Simulation summary

## Ti6AlInO2 [Amm2]
DFT (PBEsol) results
formation energy: -1.3 eV/atom

## ScSbSe₂Te, Vac_{Se}[0] (next to 2 Sb and 1 Sc) in a sheet, supercell size: 30 atoms
HSE06 hybrid DFT results
remark: doubtful
ionization potential: 4.6 eV

## ZrIrRhIn [I4̄m2, no. 119]
r2SCAN+D3(BJ)-ATM+SOC results
average DOS within approximately ±0.4 eV of the Fermi level: 0.291 states/eV per atom

## In₅AlAs₄Sb₂ [P1, no. 1], Bi_{Sb} (next to 1 Al and 3 In), 1 out of 4
DFT (PBEsol) results
substitution energy: 0.4 eV